Computed values

Crystal & Symmetry & System & Theory & Remark & Electron work function [eV] & measured \\
\hline
InP & - & (001) film, about 14 Å thick, with Al for the outermost In & DFT-PBE & - & 4.9 & - \\
orthorhombic FeB$_{4}$ & - & (010) surface plane, t$_{film}$ = 7.9 Å & r2SCAN+rVV10 & doubtful & 5.9 & - \\
TiN & - & (001) surface plane, t$_{film}$ = 6.3 Å & DFT-PBE & - & 2.9 & TiN (Fm-3m): work function = 3.74 eV \\
FePt$_{2}$Hg & P4/mmm & (110) surface plane, t$_{film}$ = 8.1 Å & DFT-PBE & - & 4.8 & - \\